First-principles data

* bare W(110) slab, reaction Mo(PhEt)2 → C16H19Mo* + H* (by C-H scission; Mo(PhEt)2 = bis(ethylbenzene)molybdenum) at a full inhibitor layer of butanal (bound by butanal → C4H7O* + ½ H2; 4.0 per nm²), less one molecule per cell,, 1.48 nm² surface unit cell: rev-vdW-DF2//r2SCAN+rVV10 (remark: not checked against measurements) apparent activation energy relative to the separated reactants -0.15 eV, activation barrier from the adsorbed state 0.73 eV, transition-state energy difference between the inhibited and uninhibited surfaces (inhibited − uninhibited, each at its best site) 3.10 eV, ΔE, separated reactants → adsorbed products -1.07 eV
* silicon dangling bond with back bonds to two oxygen atoms and one silicon atom near the interface of SiO2 with Si0.75Ge0.25(110) strained to match the silicon lattice, 1.4 Å into the amorphous SiO2 from interface 1, total charge 0, reaction: Si• + NH3 → Si-NH2 + H: HSE06 (remark: one path at one site in one model; the released atom ends up bonded, not free; an end point may not be fully relaxed; more than one step, with one saddle converged; not checked against measurements) forward activation energy 0.20 eV
* the aqueous half-reaction [SeO4]²⁻ + 2 H⁺ + 2 e⁻ ⇌ [SeO3]²⁻ + H2O: DLPNO-CCSD(T)/CBS//B3LYP-D4 plus ωB97M-V/SMD solvation with no outer waters (remark: the same calculation in ωB97M-V/SMD missed its lab check; the method's mean absolute error on like measurements is 0.29 V) E° vs SHE 0.70 V
* melt-quenched amorphous InGaZnO4 (quench rate 3 K/ps), O atom (of a hydroxyl; neighbours In at 2.18 Å (which has 5 O), In at 2.26 Å (4 O); H at 0.975 Å; 0.98 Å from the defect) at interstitial H (charge -1; as a hydroxyl; nearest metals Ga at 2.4 Å, In at 2.5 Å, Zn at 2.6 Å, In at 2.6 Å and Ga at 3.5 Å): r2SCAN ΔSCF (remark: a learned potential made the glass; metals trap two of the electrons, and in HSE06 such forms are almost never as stable as charge +1; includes a lasting rearrangement of the glass; without the cell's charged background, about 0.2 eV higher per unit of positive charge) ΔEB(O 1s) with respect to the pristine-film O average 0.40 eV